When amorphous Ge15As16Te69 (at.%) is calculated with r2SCAN with HSE06's shift (remark: a learned potential made the glass), the refractive index n at λ = 1550 nm is 4.305.